Task: estimate the transition-state theory on rev-vdW-DF2//r²SCAN+rVV10 result for MoCl5 adsorbed on a full inhibitor layer of (dimethylamino)dimethyl(3,3,3-trifluoropropyl)silane (bound by SiMe2(C2H4CF3)(NMe2) + H* → SiC5H10F3* + C2H7N; 2.1 per nm²), less one molecule per cell, on amorphous SiO2 with 4.1 OH per nm² (1.45 nm² cell, gas at 10 Pa) (remark: not checked against measurements; one patch of a glass that a learned potential made; the slab has a lower form; with estimated vibrations).
Answer: log10 of the equilibrium fractional coverage by the intact molecule, ignoring reactions (400 °C) -8.4